Calculated properties

| Crystal | Symmetry | Method | Result |
|---|---|---|---|
| SrCa7Mn7TiO24 | R3m | r2SCAN+U | m$_{e}$* (DOS) 2.0 m_e; effective density of states in the conduction band at 300 K 7e+19 cm⁻³; spacing of the two lowest conduction bands in the spin channel of the CBM 0.00 eV; E$_{CBM}$(opposite spin) − E$_{CBM}$ 0.00 eV; hole effective mass 1.8 m_e; valence band DOS mass 3.6 m_e |
| Ba3MgRuIrO9 | P-3m1 | r²SCAN | m$_{e}$* (DOS) 5.2 m_e; effective density of states in the conduction band at 300 K 3e+20 cm⁻³; spacing of the two lowest conduction bands in the spin channel of the CBM 0.01 eV; hole effective mass 8.2 m_e; valence band DOS mass 6.8 m_e; N$_{v}$ at 300 K 4.4e+20 cm⁻³ |
| Ca$_{3}$SnI$_{2}$ | Immm, orthorhombic | r2SCAN+rVV10 | m$_{e}$* (DOS) 0.44 m_e; effective density of states in the conduction band at 300 K 7.2e+18 cm⁻³; energy separation to the next conduction band 0.64 eV; hole effective mass 0.44 m_e; valence band DOS mass 0.67 m_e; N$_{v}$ at 300 K 1.4e+19 cm⁻³ |
| aluminium sulfide (Al$_{2}$S$_{3}$) | Cc, monoclinic | r²SCAN | m$_{e}$* (DOS) 0.47 m_e; effective density of states in the conduction band at 300 K 8.1e+18 cm⁻³; energy separation to the next conduction band 0.81 eV; hole effective mass 3.0 m_e; valence band DOS mass 3.5 m_e; N$_{v}$ at 300 K 1.7e+20 cm⁻³ |
| FeSi$_{4}$P$_{4}$ | P1, triclinic | r²SCAN | m$_{e}$* (DOS) 1.5 m_e; effective density of states in the conduction band at 300 K 4.8e+19 cm⁻³; energy separation to the next conduction band 0.25 eV; hole effective mass 2.1 m_e; valence band DOS mass 3.3 m_e; N$_{v}$ at 300 K 1.5e+20 cm⁻³ |
| CoSbTe | P2$_{1}$3, cubic | r²SCAN | m$_{e}$* (DOS) 3.9 m_e; effective density of states in the conduction band at 300 K 1.9e+20 cm⁻³; energy separation to the next conduction band 0.00 eV; hole effective mass 0.42 m_e; valence band DOS mass 2.7 m_e; N$_{v}$ at 300 K 1.1e+20 cm⁻³ |
| (H$_{3}$O)SO$_{3}$F | Pnma, orthorhombic | r2SCAN+rVV10 | m$_{e}$* (DOS) 0.57 m_e; effective density of states in the conduction band at 300 K 1.1e+19 cm⁻³; energy separation to the next conduction band 1.60 eV; hole effective mass 6.6 m_e; valence band DOS mass 9.5 m_e; N$_{v}$ at 300 K 7.3e+20 cm⁻³ |
| BaMgPF | P4/nmm, tetragonal | r²SCAN | m$_{e}$* (DOS) 0.55 m_e; effective density of states in the conduction band at 300 K 1e+19 cm⁻³; energy separation to the next conduction band 0.50 eV; hole effective mass 0.94 m_e; valence band DOS mass 4.7 m_e; N$_{v}$ at 300 K 2.5e+20 cm⁻³ |
| KC$_{2}$O$_{2}$N$_{5}$ | P$\bar{1}$, triclinic | r²SCAN | m$_{e}$* (DOS) 11 m_e; effective density of states in the conduction band at 300 K 9.2e+20 cm⁻³; energy separation to the next conduction band 0.01 eV; hole effective mass 27 m_e; valence band DOS mass 15 m_e; N$_{v}$ at 300 K 1.5e+21 cm⁻³ |
| MnGe2I6 | P-31m | r2SCAN+U+rVV10 | m$_{e}$* (DOS) 1.0 m_e; effective density of states in the conduction band at 300 K 2.5e+19 cm⁻³; spacing of the two lowest conduction bands in the spin channel of the CBM 0.06 eV; hole effective mass 1.2 m_e; valence band DOS mass 5.7 m_e; N$_{v}$ at 300 K 3.4e+20 cm⁻³ |
| Sr$_{2}$GaO$_{3}$Cl | P4/nmm, tetragonal | r²SCAN | m$_{e}$* (DOS) 0.49 m_e; effective density of states in the conduction band at 300 K 8.6e+18 cm⁻³; energy separation to the next conduction band 0.13 eV; hole effective mass 1.6 m_e; valence band DOS mass 3.3 m_e; N$_{v}$ at 300 K 1.5e+20 cm⁻³ |
| K$_{3}$CeP$_{2}$S$_{8}$ | P2$_{1}$/c, monoclinic | r2SCAN+rVV10 | m$_{e}$* (DOS) 16 m_e; effective density of states in the conduction band at 300 K 1.6e+21 cm⁻³; spacing of the two lowest conduction bands in the spin channel of the CBM 0.00 eV; E$_{CBM}$(opposite spin) − E$_{CBM}$ 0.58 eV; valence band DOS mass 13 m_e; N$_{v}$ at 300 K 1.2e+21 cm⁻³ |
| C$_{10}$H$_{12}$N$_{8}$S$_{2}$Zn | C2/c, monoclinic | r2SCAN+rVV10 | m$_{e}$* (DOS) 7.7 m_e; effective density of states in the conduction band at 300 K 5.4e+20 cm⁻³; energy separation to the next conduction band 0.00 eV; hole effective mass 34 m_e; valence band DOS mass 17 m_e; N$_{v}$ at 300 K 1.8e+21 cm⁻³ |
| Cs2KSn2F7 | C2/m | r²SCAN | m$_{e}$* (DOS) 0.68 m_e; effective density of states in the conduction band at 300 K 1.4e+19 cm⁻³; energy separation to the next conduction band 0.75 eV; hole effective mass 3.0 m_e; valence band DOS mass 2.8 m_e; N$_{v}$ at 300 K 1.2e+20 cm⁻³ |
| SrCa$_{4}$Cu$_{2}$N$_{4}$ | P4/ncc, tetragonal | r²SCAN | m$_{e}$* (DOS) 0.83 m_e; effective density of states in the conduction band at 300 K 1.9e+19 cm⁻³; energy separation to the next conduction band 0.17 eV; hole effective mass 4.7 m_e; valence band DOS mass 11 m_e; N$_{v}$ at 300 K 8.6e+20 cm⁻³ |
| BaCu$_{2}$(PO$_{4}$)$_{2}$ | P$\bar{1}$, triclinic | r²SCAN | m$_{e}$* (DOS) 19 m_e; effective density of states in the conduction band at 300 K 2.1e+21 cm⁻³; spacing of the two lowest conduction bands in the spin channel of the CBM 0.00 eV; E$_{CBM}$(opposite spin) − E$_{CBM}$ 0.00 eV; hole effective mass 28 m_e; valence band DOS mass 8.5 m_e |
| Cs$_{2}$RbHg$_{3}$F$_{12}$ | C2, monoclinic | r²SCAN | m$_{e}$* (DOS) 5.1 m_e; effective density of states in the conduction band at 300 K 2.9e+20 cm⁻³; spacing of the two lowest conduction bands in the spin channel of the CBM 0.07 eV; hole effective mass 5.4 m_e; valence band DOS mass 7.1 m_e; N$_{v}$ at 300 K 4.8e+20 cm⁻³ |
| BaV$_{2}$F$_{8}$ | C2/m, monoclinic | r2SCAN+U | m$_{e}$* (DOS) 20 m_e; effective density of states in the conduction band at 300 K 2.3e+21 cm⁻³; spacing of the two lowest conduction bands in the spin channel of the CBM 0.01 eV; valence band DOS mass 33 m_e; N$_{v}$ at 300 K 4.8e+21 cm⁻³; VB1–VB2 splitting in the spin channel of the VBM 0.08 eV |
| Rb2HfI5Br | I4mm | r2SCAN+rVV10 | m$_{e}$* (DOS) 3.0 m_e; effective density of states in the conduction band at 300 K 1.3e+20 cm⁻³; energy separation to the next conduction band 0.06 eV; hole effective mass 1.0 m_e; valence band DOS mass 2.6 m_e; N$_{v}$ at 300 K 1.1e+20 cm⁻³ |
| barium monoaluminate (BaAl$_{2}$O$_{4}$) | Ama2, orthorhombic | r²SCAN | m$_{e}$* (DOS) 0.47 m_e; effective density of states in the conduction band at 300 K 8.1e+18 cm⁻³; energy separation to the next conduction band 1.39 eV; hole effective mass 1.8 m_e; valence band DOS mass 2.2 m_e; N$_{v}$ at 300 K 8.3e+19 cm⁻³ |
| Na3Np3ZrS8 | R-3m | r²SCAN | m$_{e}$* (DOS) 0.32 m_e; effective density of states in the conduction band at 300 K 4.5e+18 cm⁻³; spacing of the two lowest conduction bands in the spin channel of the CBM 0.18 eV; E$_{CBM}$(opposite spin) − E$_{CBM}$ 0.38 eV; hole effective mass 1.1 m_e; valence band DOS mass 2.6 m_e |
| Y$_{2}$TeS$_{2}$ | Immm, orthorhombic | r2SCAN+rVV10 | m$_{e}$* (DOS) 0.74 m_e; effective density of states in the conduction band at 300 K 1.6e+19 cm⁻³; energy separation to the next conduction band 0.45 eV; hole effective mass 0.79 m_e; valence band DOS mass 1.1 m_e; N$_{v}$ at 300 K 2.7e+19 cm⁻³ |
| LiVMoF$_{6}$ | P$\bar{3}$1c, trigonal | r2SCAN+U | m$_{e}$* (DOS) 10 m_e; effective density of states in the conduction band at 300 K 8.2e+20 cm⁻³; spacing of the two lowest conduction bands in the spin channel of the CBM 0.00 eV; E$_{CBM}$(opposite spin) − E$_{CBM}$ 0.07 eV; hole effective mass 21 m_e; valence band DOS mass 9.5 m_e |
| Ag2(NH3)(N5)2 | P21/c | r²SCAN | m$_{e}$* (DOS) 15 m_e; effective density of states in the conduction band at 300 K 1.5e+21 cm⁻³; energy separation to the next conduction band 0.00 eV; hole effective mass 9.9 m_e; valence band DOS mass 8.7 m_e; N$_{v}$ at 300 K 6.4e+20 cm⁻³ |
| CdRh$_{2}$S$_{4}$ | Fd$\bar{3}$m, cubic | r²SCAN | m$_{e}$* (DOS) 1.2 m_e; effective density of states in the conduction band at 300 K 3.1e+19 cm⁻³; energy separation to the next conduction band 0.00 eV; hole effective mass 1.9 m_e; valence band DOS mass 8.7 m_e; N$_{v}$ at 300 K 6.4e+20 cm⁻³ |
| Er$_{2}$SiO$_{4}$S | Cmce, orthorhombic | r²SCAN | m$_{e}$* (DOS) 2.1 m_e; effective density of states in the conduction band at 300 K 7.6e+19 cm⁻³; energy separation to the next conduction band 0.29 eV; hole effective mass 0.78 m_e; valence band DOS mass 2.1 m_e; N$_{v}$ at 300 K 7.5e+19 cm⁻³ |
| Fe$_{15}$O$_{16}$ | C2/m, monoclinic | r2SCAN+U | m$_{e}$* (DOS) 5.7 m_e; effective density of states in the conduction band at 300 K 3.4e+20 cm⁻³; spacing of the two lowest conduction bands in the spin channel of the CBM 0.01 eV; E$_{CBM}$(opposite spin) − E$_{CBM}$ 0.25 eV; hole effective mass 14 m_e; valence band DOS mass 13 m_e |
| PbLa$_{2}$Br$_{2}$ | P$\bar{3}$m1, trigonal | r2SCAN+rVV10 | m$_{e}$* (DOS) 1.1 m_e; effective density of states in the conduction band at 300 K 2.8e+19 cm⁻³; energy separation to the next conduction band 1.26 eV; hole effective mass 1.3 m_e; valence band DOS mass 2.8 m_e; N$_{v}$ at 300 K 1.2e+20 cm⁻³ |
| La$_{5}$O$_{2}$NS$_{4}$ | C2/m, monoclinic | r²SCAN | m$_{e}$* (DOS) 1.5 m_e; effective density of states in the conduction band at 300 K 4.8e+19 cm⁻³; energy separation to the next conduction band 0.13 eV; hole effective mass 2.4 m_e; valence band DOS mass 4.5 m_e; N$_{v}$ at 300 K 2.4e+20 cm⁻³ |
| Mg$_{4}$B$_{6}$O$_{13}$ | I$\bar{4}$3m, cubic | r²SCAN | m$_{e}$* (DOS) 0.62 m_e; effective density of states in the conduction band at 300 K 1.2e+19 cm⁻³; energy separation to the next conduction band 3.51 eV; hole effective mass 6.3 m_e; valence band DOS mass 19 m_e; N$_{v}$ at 300 K 2.1e+21 cm⁻³ |
| NiP$_{3}$O$_{9}$ | Pccn, orthorhombic | r2SCAN+U | m$_{e}$* (DOS) 4.8 m_e; effective density of states in the conduction band at 300 K 2.6e+20 cm⁻³; spacing of the two lowest conduction bands in the spin channel of the CBM 0.60 eV; hole effective mass 3.2 m_e; valence band DOS mass 4.1 m_e; N$_{v}$ at 300 K 2.1e+20 cm⁻³ |
| BaCu$_{3}$O$_{4}$ | Cmmm, orthorhombic | r²SCAN | m$_{e}$* (DOS) 6.0 m_e; effective density of states in the conduction band at 300 K 3.7e+20 cm⁻³; spacing of the two lowest conduction bands in the spin channel of the CBM 0.04 eV; hole effective mass 1.1 m_e; valence band DOS mass 3.8 m_e; N$_{v}$ at 300 K 1.9e+20 cm⁻³ |